Calculated properties

Within r²SCAN, pyrochlore In2Ir2O7 is found to have an Ir NQCC (absolute value) of 165 MHz and a max. NQR freq. (Ir) of 82.5 MHz. Within r²SCAN, orthorhombic Cr3IrZr2 (#63) is found to have an Ir NQCC (absolute value) of 229 MHz and a max. NQR freq. (Ir) of 129 MHz.